Relaxed structures from a DFT study of Ti on Si's site near the interface of pseudomorphic Si0.75Ge0.25 on Si(001)

They can include metastable forms and reference structures, such as a clean host or a free molecule. Learned potentials proposed many of the starting structures, and made any amorphous part.

A periodic cell (Ge30Si209Ti, charge +1, net moment 1 μB), relaxed in HSE06:
240
Lattice="12.174 0 0 0 12.174 0 0 0 32.9198" pbc="T T T"
Si 7.914 0.6 0.685
Si 11.563 1.856 0.691
Si 3.037 3.032 0.71
Si 6.678 4.289 0.688
Ge 10.342 5.475 0.715
Si 1.829 6.684 0.708
Si 5.468 7.928 0.706
Ge 9.12 9.136 0.713
Ge 0.629 10.308 0.691
Si 4.269 11.566 0.714
Ge 0.012 0.027 2.087
Si 3.659 1.216 2.079
Ge 7.309 2.445 2.082
Si 10.969 3.633 2.106
Si 2.405 4.85 2.059
Si 6.106 6.111 2.053
Si 9.751 7.311 2.12
Si 1.231 8.479 2.108
Si 4.856 9.74 2.087
Si 8.469 10.981 2.087
Ge 4.248 5.498 3.437
Si 7.91 6.712 3.435
Si 1.865 0.612 3.467
Si 5.468 1.798 3.461
Si 9.164 3.031 3.477
Si 0.602 4.277 3.459
Si 11.582 7.895 3.476
Si 3.039 9.137 3.465
Si 6.668 10.355 3.46
Ge 10.304 11.571 3.498
Si 6.088 0.005 4.839
Si 3.609 7.321 4.84
Si 7.294 8.519 4.787
Si 10.974 9.71 4.828
Si 2.468 10.977 4.823
Si 9.719 1.247 4.896
Ge 1.208 2.436 4.87
Ge 4.869 3.627 4.877
Ge 8.533 4.881 4.853
Si 0.005 6.078 4.856
Si 7.885 0.644 6.223
Si 1.822 6.684 6.224
Ge 5.479 7.885 6.204
Ge 9.135 9.08 6.202
Ge 0.62 10.371 6.222
Si 4.261 11.62 6.2
Si 11.533 1.828 6.273
Si 3.029 3.052 6.286
Si 6.708 4.254 6.264
Si 10.384 5.466 6.252
Si 0 0.031 7.645
Si 3.655 1.228 7.62
Si 7.303 2.442 7.621
Si 10.957 3.653 7.641
Si 2.428 4.88 7.624
Si 6.079 6.053 7.625
Si 9.721 7.248 7.619
Si 1.208 8.5 7.581
Ge 4.882 9.789 7.598
Ge 8.541 10.979 7.613
Si 1.834 0.634 8.99
Si 5.475 1.858 8.979
Si 9.125 3.032 8.998
Si 0.613 4.269 9.001
Si 4.261 5.446 8.987
Si 7.903 6.648 8.974
Ge 11.554 7.918 9.002
Ge 3.005 9.147 8.999
Si 6.712 10.358 9.001
Si 10.377 11.579 9.026
Ge 6.117 0.031 10.375
Si 9.733 1.216 10.37
Si 1.254 2.457 10.358
Si 4.867 3.648 10.381
Si 8.483 4.844 10.354
Si 0.026 6.078 10.384
Ge 3.659 7.27 10.407
Ge 7.317 8.504 10.376
Si 10.952 9.765 10.412
Si 2.375 10.99 10.373
Ge 11.593 1.801 11.75
Ge 10.317 5.512 11.733
Si 7.951 0.632 11.786
Si 3.045 3.06 11.755
Si 6.685 4.26 11.754
Si 1.808 6.676 11.792
Si 5.5 7.874 11.794
Si 9.137 9.165 11.78
Si 0.607 10.344 11.768
Ge 4.221 11.58 11.762
Si 3.609 1.247 13.142
Si 7.325 2.458 13.125
Si 2.448 4.868 13.146
Si 9.695 7.34 13.141
Si 1.239 8.527 13.123
Ge 10.956 3.668 13.181
Si 6.094 6.066 13.159
Ge 4.88 9.712 13.185
Si 8.526 10.975 13.151
Si 0.009 12.132 13.164
Si 1.83 0.567 14.512
Ge 5.478 1.826 14.52
Si 9.092 3.077 14.54
Si 0.651 4.274 14.526
Si 4.257 5.487 14.523
Si 7.904 6.706 14.527
Ge 11.554 7.95 14.508
Si 10.351 11.556 14.516
Si 3.017 9.103 14.552
Si 6.733 10.359 14.551
Ge 9.717 1.221 15.91
Ge 1.21 2.413 15.903
Si 4.89 3.694 15.904
Si 8.515 4.896 15.906
Ge 0.038 6.09 15.947
Si 3.649 7.293 15.917
Si 7.315 8.525 15.904
Si 10.942 9.77 15.927
Si 2.431 10.935 15.905
Si 6.084 12.15 15.923
Si 3.096 3 17.247
Si 0.59 10.397 17.245
Si 7.878 0.594 17.302
Si 11.554 1.826 17.32
Si 6.702 4.278 17.279
Si 10.328 5.481 17.288
Si 1.833 6.838 17.34
Si 5.478 7.928 17.257
Si 9.129 9.131 17.281
Si 4.252 11.546 17.269
Si 3.665 1.198 18.648
Si 7.3 2.442 18.639
Si 2.465 4.807 18.61
Si 6.091 6.11 18.629
Si 9.758 7.312 18.648
Si 4.845 9.724 18.645
Si 8.508 10.946 18.649
Si 10.939 3.664 18.65
Si 12.169 12.163 18.657
Ti 1.744 6.957 19.816
Si 11.638 7.974 19.91
Si 2.943 9.137 19.911
Si 1.827 0.603 20
Si 5.483 1.826 20.004
Si 9.125 3.033 20.011
Si 0.603 4.24 20.016
Si 4.288 5.47 20.019
Si 7.918 6.708 19.999
Si 6.674 10.349 20
Si 10.339 11.552 20.006
Si 8.502 4.868 21.349
Si 10.967 9.718 21.349
Si 6.087 0 21.368
Si 9.734 1.206 21.367
Si 1.226 2.42 21.379
Si 4.866 3.637 21.382
Si 12.106 6.07 21.418
Si 3.72 7.333 21.419
Si 7.314 8.533 21.354
Si 2.436 10.937 21.352
Si 7.911 0.604 22.73
Si 11.558 1.821 22.725
Si 3.043 3.033 22.738
Si 6.695 4.259 22.733
Si 9.137 9.136 22.719
Si 0.605 10.353 22.714
Si 4.255 11.565 22.714
Si 10.283 5.461 22.769
Si 1.828 6.691 22.754
Si 5.537 7.94 22.775
Si 3.65 1.206 24.093
Si 7.303 2.429 24.09
Si 10.957 3.636 24.099
Si 2.438 4.853 24.096
Si 6.089 6.075 24.102
Si 9.732 7.323 24.098
Si 1.212 8.538 24.088
Si 4.862 9.762 24.101
Si 8.524 10.955 24.089
Si 0 12.171 24.087
Si 1.821 0.609 25.45
Si 5.476 1.822 25.449
Si 9.123 3.038 25.456
Si 0.604 4.264 25.455
Si 4.258 5.48 25.456
Si 7.914 6.694 25.461
Si 11.566 7.913 25.454
Si 3.04 9.132 25.453
Si 6.701 10.35 25.453
Si 10.348 11.566 25.45
Si 6.085 0 26.813
Si 9.739 1.215 26.817
Si 1.217 2.436 26.812
Si 4.867 3.647 26.809
Si 8.52 4.863 26.816
Si 12.171 6.089 26.816
Si 3.649 7.307 26.811
Si 7.303 8.523 26.814
Si 10.957 9.742 26.812
Si 2.432 10.96 26.811
Si 7.909 0.608 28.173
Si 11.565 1.831 28.174
Si 3.043 3.045 28.171
Si 6.689 4.257 28.172
Si 10.344 5.474 28.174
Si 1.826 6.699 28.172
Si 5.477 7.91 28.168
Si 9.131 9.133 28.172
Si 0.609 10.349 28.171
Si 4.258 11.566 28.172
Si 0.004 0.003 29.529
Si 3.651 1.22 29.534
Si 7.297 2.431 29.535
Si 10.956 3.653 29.541
Si 2.436 4.873 29.53
Si 6.077 6.083 29.529
Si 9.732 7.301 29.528
Si 1.22 8.526 29.532
Si 4.871 9.736 29.524
Si 8.52 10.959 29.534
Si 1.827 0.61 30.894
Si 5.472 1.827 30.902
Si 9.123 3.04 30.893
Si 0.615 4.265 30.893
Si 4.255 5.48 30.899
Si 7.901 6.697 30.883
Si 11.562 7.908 30.878
Si 3.053 9.125 30.89
Si 6.69 10.35 30.888
Si 10.351 11.575 30.885
Si 8.493 4.867 32.237
Si 0.019 6.098 32.246
Si 7.273 8.515 32.241
Si 10.952 9.736 32.219
Si 2.474 10.961 32.24
Si 9.742 1.219 32.259
Si 1.219 2.438 32.254
Si 4.855 3.654 32.264
Si 3.649 7.305 32.267
Si 6.085 12.171 32.258

A periodic cell (Ge30Si209Ti), relaxed in HSE06:
240
Lattice="12.174 0 0 0 12.174 0 0 0 32.9198" pbc="T T T"
Si 7.913 0.605 0.69
Si 11.562 1.861 0.696
Si 3.036 3.037 0.715
Si 6.677 4.294 0.692
Ge 10.341 5.481 0.718
Si 1.828 6.689 0.712
Si 5.466 7.932 0.71
Ge 9.119 9.141 0.717
Ge 0.628 10.313 0.694
Si 4.268 11.57 0.719
Ge 0.011 0.032 2.09
Si 3.658 1.221 2.082
Ge 7.309 2.45 2.085
Si 10.967 3.639 2.109
Si 2.404 4.855 2.062
Si 6.104 6.116 2.056
Si 9.75 7.316 2.123
Si 1.23 8.483 2.111
Si 4.855 9.744 2.09
Si 8.469 10.986 2.09
Ge 4.247 5.503 3.439
Si 7.909 6.717 3.437
Si 1.864 0.617 3.469
Si 5.467 1.802 3.463
Si 9.163 3.036 3.479
Si 0.601 4.282 3.461
Si 11.581 7.9 3.479
Si 3.038 9.142 3.468
Si 6.667 10.36 3.462
Ge 10.304 11.575 3.5
Si 6.087 0.01 4.84
Si 3.609 7.326 4.842
Si 7.294 8.523 4.788
Si 10.974 9.715 4.83
Si 2.467 10.981 4.825
Si 9.718 1.252 4.897
Ge 1.208 2.441 4.87
Ge 4.867 3.632 4.878
Ge 8.532 4.886 4.854
Si 0.004 6.084 4.858
Si 7.885 0.649 6.223
Si 1.821 6.689 6.226
Ge 5.479 7.891 6.204
Ge 9.134 9.084 6.202
Ge 0.62 10.376 6.224
Si 4.26 11.625 6.2
Si 11.533 1.832 6.272
Si 3.027 3.057 6.286
Si 6.707 4.259 6.264
Si 10.383 5.471 6.253
Si 12.172 0.036 7.645
Si 3.653 1.233 7.618
Si 7.302 2.447 7.62
Si 10.959 3.657 7.638
Si 2.428 4.886 7.625
Si 6.08 6.06 7.623
Si 9.721 7.253 7.619
Si 1.207 8.505 7.583
Ge 4.88 9.794 7.599
Ge 8.539 10.982 7.611
Si 1.833 0.639 8.989
Si 5.472 1.866 8.975
Si 9.127 3.035 8.992
Si 0.613 4.274 9
Si 4.262 5.455 8.985
Si 7.903 6.653 8.972
Ge 11.553 7.922 9.004
Ge 3.004 9.152 9.002
Si 6.711 10.364 8.999
Si 10.375 11.581 9.023
Si 8.49 4.848 10.347
Ge 6.111 0.038 10.37
Si 9.728 1.217 10.363
Si 1.254 2.462 10.356
Si 4.869 3.658 10.375
Si 0.027 6.082 10.385
Ge 3.659 7.275 10.409
Ge 7.315 8.509 10.374
Si 10.951 9.77 10.412
Si 2.373 10.996 10.373
Ge 11.589 1.798 11.738
Si 3.047 3.072 11.749
Si 6.694 4.26 11.743
Ge 10.319 5.516 11.734
Si 7.943 0.641 11.778
Si 1.808 6.679 11.793
Si 5.501 7.879 11.795
Si 9.134 9.169 11.778
Si 0.605 10.35 11.768
Ge 4.219 11.588 11.76
Si 3.615 1.262 13.134
Si 7.322 2.463 13.125
Si 2.449 4.873 13.149
Si 6.111 6.064 13.146
Si 9.697 7.346 13.141
Si 1.239 8.532 13.121
Si 8.512 10.984 13.139
Ge 10.951 3.659 13.169
Ge 4.877 9.719 13.183
Si 0.008 12.14 13.162
Si 1.835 0.596 14.499
Ge 5.476 1.837 14.525
Si 9.089 3.083 14.54
Si 0.643 4.255 14.514
Si 4.284 5.475 14.507
Si 7.908 6.71 14.529
Ge 11.554 7.96 14.509
Si 10.329 11.574 14.496
Si 3.016 9.109 14.55
Si 6.729 10.365 14.552
Ge 9.715 1.231 15.912
Ge 1.23 2.423 15.923
Si 4.872 3.686 15.924
Si 8.509 4.898 15.912
Ge 0.005 6.07 15.917
Si 3.686 7.288 15.878
Si 7.313 8.531 15.906
Si 10.915 9.796 15.897
Si 2.445 10.97 15.875
Si 6.084 12.158 15.926
Si 1.918 6.602 17.244
Si 0.565 10.485 17.188
Si 7.877 0.604 17.309
Si 11.546 1.862 17.321
Si 3.086 3.03 17.307
Si 6.695 4.279 17.283
Si 10.316 5.483 17.302
Si 5.486 7.915 17.266
Si 9.125 9.146 17.282
Si 4.255 11.55 17.273
Si 7.294 2.447 18.65
Si 6.07 6.093 18.646
Si 9.7 7.311 18.649
Ti 1.205 8.547 18.64
Si 4.896 9.741 18.638
Si 12.165 0.042 18.662
Si 3.67 1.198 18.65
Si 10.935 3.678 18.67
Si 2.451 4.83 18.673
Si 8.524 10.963 18.657
Si 1.834 0.617 20.012
Si 5.48 1.828 20.019
Si 9.116 3.046 20.022
Si 0.6 4.266 20.019
Si 4.261 5.478 20.024
Si 7.884 6.699 20.013
Si 6.706 10.353 20.014
Si 10.348 11.57 20.016
Si 11.456 7.88 20.096
Si 3.145 9.165 20.093
Si 6.087 0.002 21.378
Si 9.733 1.219 21.378
Si 1.215 2.439 21.376
Si 4.87 3.654 21.382
Si 8.513 4.876 21.377
Si 12.163 6.069 21.407
Si 3.669 7.293 21.405
Si 7.297 8.526 21.381
Si 10.931 9.756 21.403
Si 2.442 10.984 21.399
Si 7.91 0.608 22.742
Si 11.562 1.827 22.737
Si 3.039 3.053 22.738
Si 6.695 4.263 22.744
Si 1.822 6.703 22.745
Si 0.606 10.352 22.74
Si 10.336 5.463 22.756
Si 5.489 7.908 22.76
Si 9.11 9.143 22.759
Si 4.265 11.588 22.755
Si 12.17 0.004 24.101
Si 3.652 1.236 24.11
Si 7.303 2.436 24.101
Si 10.949 3.642 24.111
Si 2.431 4.876 24.102
Si 6.095 6.084 24.114
Si 9.736 7.306 24.1
Si 1.213 8.529 24.102
Si 4.865 9.746 24.1
Si 8.508 10.965 24.117
Si 1.822 0.618 25.459
Si 5.478 1.837 25.466
Si 9.124 3.037 25.468
Si 0.605 4.265 25.46
Si 4.258 5.482 25.461
Si 7.919 6.695 25.469
Si 11.561 7.917 25.46
Si 3.04 9.139 25.459
Si 6.683 10.354 25.47
Si 10.344 11.57 25.464
Si 6.077 0.007 26.825
Si 9.735 1.217 26.83
Si 1.214 2.442 26.822
Si 4.868 3.66 26.823
Si 8.521 4.866 26.826
Si 12.17 6.091 26.82
Si 3.649 7.311 26.815
Si 7.303 8.524 26.82
Si 10.953 9.743 26.821
Si 2.431 10.966 26.817
Si 7.904 0.61 28.183
Si 11.564 1.834 28.184
Si 3.043 3.05 28.18
Si 6.691 4.264 28.184
Si 10.346 5.477 28.181
Si 1.825 6.703 28.175
Si 5.475 7.914 28.173
Si 9.127 9.137 28.18
Si 0.608 10.354 28.176
Si 4.252 11.573 28.183
Si 0.003 0.006 29.536
Si 3.648 1.227 29.544
Si 7.296 2.436 29.543
Si 10.955 3.658 29.549
Si 2.434 4.879 29.535
Si 6.076 6.09 29.537
Si 9.731 7.305 29.533
Si 1.219 8.53 29.535
Si 4.869 9.74 29.529
Si 8.518 10.963 29.542
Si 1.825 0.615 30.901
Si 5.471 1.832 30.909
Si 9.122 3.044 30.899
Si 0.615 4.27 30.898
Si 4.253 5.485 30.905
Si 7.9 6.702 30.89
Si 11.562 7.913 30.882
Si 3.052 9.13 30.894
Si 6.687 10.354 30.895
Si 10.349 11.579 30.892
Si 8.492 4.872 32.242
Si 0.018 6.104 32.249
Si 7.272 8.52 32.247
Si 10.951 9.74 32.224
Si 2.473 10.965 32.244
Si 6.084 0.002 32.263
Si 9.741 1.224 32.264
Si 1.218 2.443 32.26
Si 4.853 3.659 32.269
Si 3.647 7.31 32.271

A periodic cell (Ge30Si209Ti, charge -1, net moment 1 μB), relaxed in HSE06:
240
Lattice="12.174 0 0 0 12.174 0 0 0 32.9198" pbc="T T T"
Si 7.913 0.605 0.69
Si 11.562 1.861 0.696
Si 3.036 3.036 0.715
Si 6.677 4.294 0.692
Ge 10.341 5.481 0.717
Si 1.828 6.69 0.712
Si 5.466 7.932 0.709
Ge 9.119 9.142 0.717
Ge 0.628 10.313 0.694
Si 4.268 11.57 0.718
Ge 0.012 0.031 2.09
Si 3.658 1.22 2.082
Ge 7.308 2.45 2.084
Si 10.967 3.639 2.108
Si 2.404 4.855 2.062
Si 6.104 6.116 2.056
Si 9.75 7.316 2.123
Si 1.23 8.483 2.111
Si 4.854 9.744 2.09
Si 8.469 10.986 2.09
Ge 4.246 5.503 3.439
Si 7.909 6.717 3.436
Si 1.864 0.616 3.469
Si 5.467 1.802 3.462
Si 9.163 3.036 3.479
Si 0.6 4.283 3.461
Si 11.581 7.9 3.478
Si 3.038 9.142 3.468
Si 6.668 10.36 3.461
Ge 10.304 11.575 3.5
Si 6.086 0.009 4.839
Si 3.608 7.326 4.842
Si 7.293 8.523 4.787
Si 10.973 9.714 4.83
Si 2.466 10.98 4.825
Si 9.718 1.252 4.896
Ge 1.207 2.441 4.869
Ge 4.867 3.632 4.878
Ge 8.532 4.886 4.854
Si 0.004 6.084 4.858
Si 7.885 0.648 6.222
Si 1.821 6.69 6.226
Ge 5.479 7.893 6.203
Ge 9.133 9.082 6.201
Ge 0.62 10.374 6.225
Si 4.26 11.624 6.199
Si 11.533 1.831 6.271
Si 3.026 3.058 6.285
Si 6.706 4.259 6.263
Si 10.383 5.471 6.252
Si 12.172 0.035 7.645
Si 3.651 1.233 7.615
Si 7.302 2.446 7.617
Si 10.96 3.657 7.636
Si 2.428 4.886 7.624
Si 6.08 6.06 7.621
Si 9.722 7.252 7.62
Si 1.207 8.504 7.585
Ge 4.879 9.794 7.6
Ge 8.538 10.981 7.609
Si 1.833 0.638 8.988
Si 5.47 1.866 8.97
Si 9.129 3.034 8.988
Si 0.613 4.274 9
Si 4.263 5.457 8.983
Si 7.903 6.652 8.972
Ge 11.553 7.921 9.006
Ge 3.004 9.151 9.005
Si 6.71 10.363 8.999
Si 10.373 11.577 9.021
Si 8.494 4.845 10.344
Ge 6.105 0.04 10.366
Si 9.725 1.214 10.358
Si 1.253 2.461 10.354
Si 4.871 3.659 10.37
Si 0.027 6.08 10.388
Ge 3.659 7.274 10.412
Ge 7.315 8.509 10.373
Si 10.95 9.769 10.414
Si 2.372 10.996 10.376
Ge 11.586 1.793 11.732
Si 3.049 3.075 11.742
Si 6.7 4.257 11.738
Ge 10.318 5.515 11.736
Si 7.936 0.644 11.772
Si 1.808 6.679 11.796
Si 5.503 7.878 11.796
Si 9.132 9.168 11.78
Si 0.605 10.348 11.771
Ge 4.218 11.587 11.763
Si 3.616 1.27 13.128
Si 7.321 2.462 13.128
Si 2.45 4.869 13.148
Si 6.119 6.058 13.139
Si 9.7 7.348 13.145
Si 1.237 8.531 13.126
Si 8.501 10.989 13.13
Ge 10.95 3.65 13.164
Ge 4.874 9.716 13.188
Si 0.006 12.141 13.161
Si 1.841 0.6 14.491
Ge 5.475 1.834 14.529
Si 9.09 3.084 14.543
Si 0.638 4.25 14.507
Si 4.295 5.471 14.495
Si 7.908 6.712 14.531
Ge 11.553 7.959 14.517
Si 10.316 11.576 14.482
Si 3.015 9.104 14.556
Si 6.728 10.363 14.555
Ge 9.717 1.229 15.914
Ge 1.23 2.422 15.923
Si 4.87 3.686 15.925
Si 8.515 4.902 15.917
Ge 0.023 6.062 15.912
Si 3.684 7.266 15.869
Si 7.313 8.53 15.915
Si 10.913 9.816 15.883
Si 2.432 10.975 15.866
Si 6.078 12.152 15.932
Si 1.919 6.614 17.237
Si 0.557 10.486 17.168
Si 7.877 0.601 17.31
Si 11.547 1.862 17.33
Si 3.085 3.03 17.314
Si 6.695 4.281 17.284
Si 10.326 5.497 17.302
Si 5.476 7.914 17.265
Si 9.134 9.147 17.28
Si 4.245 11.536 17.275
Si 3.668 1.19 18.648
Si 6.065 6.094 18.649
Ti 1.208 8.561 18.636
Si 12.169 0.031 18.651
Si 7.295 2.447 18.65
Si 10.937 3.687 18.667
Si 2.447 4.842 18.66
Si 9.714 7.321 18.661
Si 4.883 9.731 18.652
Si 8.53 10.961 18.66
Si 1.834 0.605 20.013
Si 5.478 1.826 20.018
Si 9.119 3.048 20.021
Si 0.601 4.277 20.019
Si 4.252 5.486 20.025
Si 7.887 6.703 20.005
Si 6.705 10.35 20.007
Si 10.358 11.562 20.018
Si 11.466 7.888 20.108
Si 3.14 9.159 20.111
Si 9.736 1.216 21.374
Si 1.215 2.439 21.366
Si 4.868 3.657 21.377
Si 8.515 4.88 21.376
Si 12.15 6.076 21.412
Si 3.682 7.305 21.417
Si 7.297 8.526 21.383
Si 10.92 9.744 21.416
Si 2.458 10.978 21.409
Si 6.086 12.173 21.377
Si 7.91 0.608 22.74
Si 11.564 1.827 22.734
Si 3.038 3.054 22.735
Si 6.695 4.265 22.741
Si 1.823 6.703 22.74
Si 0.606 10.353 22.736
Si 10.338 5.457 22.763
Si 5.497 7.901 22.771
Si 9.103 9.151 22.769
Si 4.265 11.597 22.765
Si 12.17 0.002 24.098
Si 3.656 1.244 24.116
Si 7.303 2.436 24.099
Si 10.946 3.637 24.115
Si 2.431 4.878 24.098
Si 6.104 6.082 24.123
Si 9.734 7.306 24.101
Si 1.214 8.529 24.098
Si 4.868 9.747 24.101
Si 8.499 10.969 24.125
Si 1.821 0.62 25.458
Si 5.48 1.843 25.47
Si 9.124 3.033 25.472
Si 0.605 4.264 25.459
Si 4.259 5.482 25.46
Si 7.925 6.691 25.476
Si 11.562 7.917 25.457
Si 3.039 9.14 25.456
Si 6.678 10.358 25.477
Si 10.343 11.572 25.463
Si 6.074 0.011 26.83
Si 9.733 1.215 26.834
Si 1.215 2.443 26.823
Si 4.87 3.664 26.827
Si 8.525 4.863 26.831
Si 12.171 6.091 26.818
Si 3.649 7.312 26.813
Si 7.303 8.525 26.822
Si 10.953 9.743 26.818
Si 2.431 10.967 26.815
Si 7.903 0.61 28.187
Si 11.564 1.834 28.184
Si 3.043 3.051 28.18
Si 6.693 4.266 28.187
Si 10.349 5.476 28.183
Si 1.825 6.704 28.173
Si 5.475 7.915 28.173
Si 9.128 9.137 28.18
Si 0.607 10.355 28.174
Si 4.249 11.575 28.185
Si 0.003 0.006 29.536
Si 3.646 1.228 29.546
Si 7.296 2.436 29.545
Si 2.435 4.88 29.535
Si 6.077 6.092 29.539
Si 9.732 7.305 29.532
Si 1.219 8.53 29.533
Si 4.869 9.741 29.529
Si 8.517 10.962 29.544
Si 10.957 3.657 29.551
Si 1.823 0.615 30.902
Si 5.47 1.832 30.91
Si 9.122 3.045 30.901
Si 0.617 4.27 30.899
Si 4.253 5.486 30.905
Si 7.901 6.703 30.89
Si 11.562 7.913 30.881
Si 3.051 9.13 30.893
Si 6.686 10.353 30.895
Si 10.349 11.579 30.892
Si 8.492 4.872 32.242
Si 0.018 6.104 32.249
Si 7.272 8.52 32.248
Si 10.952 9.74 32.223
Si 2.473 10.965 32.244
Si 6.084 0.001 32.264
Si 9.741 1.224 32.264
Si 1.218 2.443 32.261
Si 4.853 3.659 32.269
Si 3.647 7.31 32.271
